Calculated properties

| Formula | System | Functional | Remark | Result |
|---|---|---|---|---|
| (001)Si/Si2N2O structure | N atom (bonded to 2 Si at 1.66 to 1.69 Å with an angle of 138°; 3.5 Å from the defect's centre; 0.3 Å into the Si from the interface) at an N vacancy (charge -1; 3.2 Å into the amorphous Si2N2O from the interface) in a stack | PBEsol ΔSCF on HSE06 geometries | atoms' shifts narrowly missed their lab check; one small model of the interface | N 1s core-level shift (CLS) referenced to the same atom in the defect-free cell -2.29 eV; N 1s core-level shift in the initial-state approximation, with respect to the same atom in the absence of the defect -1.92 eV; final-state contribution to the N 1s core-level shift relative to the same atom without the defect -0.37 eV |
| hydroxylated α-Al2O3(0001) surface with 15.3 bridging OH groups per nm² | N atom (in a molecule with no bond to the surface; bonded to H, N and C; donating an H bond to O) of intact adsorbed benzotriazole, 0.73 nm⁻² coverage | PBEsol ΔSCF on r2SCAN+rVV10 geometries | not checked against measurements | core-level N 1s binding-energy shift (relative to N bonded to H, C and N in gaseous benzotriazole) -1.80 eV |
| hydroxylated anatase TiO2(001), with 4.7 terminal OH per nm² | N atom (bonded to 2 H and N, and to Ti of the surface; one of 2 alike) of intact adsorbed N2H4, coverage 0.78 per nm² | HSE06 ΔSCF on r2SCAN+rVV10 geometries | not checked against measurements; the real surface's full reconstruction is left out | BE(N 1s) − BE(N 1s, N bonded to 2 H and N in N2H4 gas) 0.73 eV |
| O(2×1)/Mo(110) with threefold-hollow adsorption at θ_O = 0.5 | N atom (in C8H21N2Si; bonded to H, C and Si) of reacted SiH2(NHtBu)2 (split into C8H21N2Si (on O) and H (on Mo)), 0.55 nm⁻² coverage | r2SCAN ΔSCF on r2SCAN+rVV10 geometries | not checked against measurements; other products may be lower | core-level N 1s binding-energy shift (relative to N bonded to H, C and Si in gaseous SiH2(NHtBu)2, after adding the adsorbate-free surface's work function) 0.03 eV; initial-state part of the N 1s shift (relative to N bonded to H, C and Si in gaseous SiH2(NHtBu)2, after adding the adsorbate-free surface's work function) 1.60 eV; final-state (screening) part of the N 1s shift (relative to N bonded to H, C and Si in gaseous SiH2(NHtBu)2, after adding the adsorbate-free surface's work function) -1.57 eV |